Computed values

## SnSrBaO$_{4}$ in No. 63
vdW-DF2 results
remark: doubtful
harmonic mean of the directional hole effective masses: 1.472 m_0

## C4H6O2 in Fdd2, at 8 GPa
optPBE-vdW results
remark: doubtful
harmonic mean of the directional hole effective masses: 1.686 m_0

## scheelite NbLuO$_{4}$, +2.4% biaxial strain in the (001) plane
DFT (r2SCAN) results
remark: doubtful
harmonic mean of the directional hole effective masses: 2.139 m_0

## Ag3P11 in Cm
mTASK results
harmonic mean of the directional hole effective masses: 0.346 m_0

## TiSnPb$_{2}$O$_{6}$ in No. 225, +2.25% biaxial strain in the (001) plane, other dimensions held
DFT-PBEsol results
remark: doubtful
harmonic mean of the directional hole effective masses: 0.510 m_0

## SnTi$_{2}$Sr$_{2}$O$_{8}$ in No. 12
DFT (r2SCAN) results
remark: doubtful
harmonic mean of the directional hole effective masses: 1.842 m_0

## Sn$_{4}$Te$_{3}$SeH$_{4}$I$_{4}$ in No. 160
r2SCAN+rVV10 results
remark: doubtful: the gap is so narrow that the bands may be inverted
harmonic mean of the directional hole effective masses: 0.816 m_0

## C$_{10}$H$_{2}$F$_{4}$O$_{2}$S in No. 2
OFR2 results
remark: doubtful
harmonic mean of the directional hole effective masses: 8.363 m_0